First-principles data

- NiCo(TeO3)2 (space group C2, #5): r2SCAN+U electron mass (at 6° from the normal to the bc plane) 1.0 m_e, electron mass (along b) 1.1 m_e, electron mass (at 6° from c) 1.1 m_e
- Cs2Ti6O13 (space group C2/m): r²SCAN electron mass (along b) 2.0 m_e, electron mass (at 7° from c) 7.8 m_e, electron mass (at 7° from the normal to the bc plane) 11 m_e
- FeInO3 (space group Pnma, #62): r2SCAN+U electron mass (along c) 0.30 m_e, electron mass (along b) 0.32 m_e, electron mass (along a) 0.33 m_e
- SnPO4 (space group C2/m, #12): r²SCAN electron mass (at 6° from the normal to the ab plane) 0.41 m_e, electron mass (along b) 0.48 m_e, electron mass (at 6° from a) 0.83 m_e
- ZnInGaSeS3 (space group P1): r²SCAN electron mass (at 5° from [1−10]) 0.21 m_e, electron mass (at 13° from [110]) 0.22 m_e, electron mass (at 12° from the normal to the ab plane) 0.27 m_e
- Tl2Ce2MnS6 (space group C2/m, #12): r2SCAN+rVV10 electron mass (along b) 48 m_e
- TmCu3S3 (space group R-3, #148): r²SCAN electron mass (in the ab plane) 0.83 m_e, electron mass (along c) 0.88 m_e
- K2Mo2O3(O2)4·4H2O (space group P-1): r²SCAN electron mass (at 10° from b) 20 m_e
- Ho(SeO3)F (space group P21/c, #14): r²SCAN electron mass (at 7° from the normal to the bc plane) 1.0 m_e, electron mass (along b) 1.7 m_e, electron mass (at 7° from c) 3.9 m_e
- BaAgPuS3 (space group Cmcm, #63): r2SCAN+rVV10 electron mass (along c) 2.9 m_e, electron mass (along a) 5.8 m_e
- NiFe2Ti3(PO4)6 (space group P1, #1): r2SCAN+U electron mass (at 10° from [111]) 14 m_e, electron mass (at 11° from [1−10]) 36 m_e, electron mass (at 16° from the normal to the ab plane) 50 m_e
- Sr3Si2As4 (space group C2/c, #15): r2SCAN+rVV10 electron mass (along b) 0.24 m_e, electron mass (at 7° from a) 0.38 m_e, electron mass (at 7° from the normal to the ab plane) 2.9 m_e
- LuScS2Br2 (space group Pmm2, #25): r2SCAN+rVV10 electron mass (along a) 1.2 m_e, electron mass (along b) 1.5 m_e, electron mass (along c) 3.6 m_e
- CsRbTcI6 (space group P312, #149): r2SCAN+rVV10 electron mass (in the ab plane) 15 m_e, electron mass (along c) 18 m_e
- LiBiO3 (space group Pccn): r²SCAN electron mass (along b) 0.29 m_e, electron mass (along c) 0.30 m_e, electron mass (along a) 0.37 m_e
- NaFeTiS3 (space group P21/m): r²SCAN electron mass (along b) 0.48 m_e, electron mass (along a) 2.1 m_e
- FrCoFeF6 (space group Imma): r2SCAN+U electron mass (along b) 4.0 m_e, electron mass (along c) 46 m_e
- RbNa2RhH6 (space group P-3m1, #164): r²SCAN electron mass (in the ab plane) 0.65 m_e, electron mass (along c) 0.63 m_e
- Tl2Ag2PaSe4 (space group C2/m, #12): r2SCAN+rVV10 electron mass (at 13° from the normal to the bc plane) 0.27 m_e, electron mass (along b) 0.30 m_e, electron mass (at 13° from c) 0.54 m_e
- InIrF6 (space group C2/m, #12): r2SCAN+rVV10 electron mass (at 2° from [10−1]) 0.50 m_e, electron mass (along b) 1.5 m_e, electron mass (at 2° from [101]) 1.5 m_e
- K2VO2F3 (space group Pnma, #62): r²SCAN electron mass (along b) 8.8 m_e, electron mass (along a) 9.8 m_e
- lithium manganese hydroxysulfate (space group P21/c, #14): r2SCAN+U electron mass (along b) 0.53 m_e, electron mass (at 4° from c) 0.55 m_e, electron mass (at 4° from the normal to the bc plane) 0.65 m_e
- Ba3Sr2Ca4Mg3Si6O24 (space group P3, #143): r²SCAN electron mass (in the ab plane) 0.41 m_e, electron mass (along c) 0.52 m_e
- RbDy(CO3)2 (space group C2/c, #15): r²SCAN electron mass (at 4° from the normal to the bc plane) 0.95 m_e, electron mass (along b) 1.1 m_e, electron mass (at 4° from c) 2.3 m_e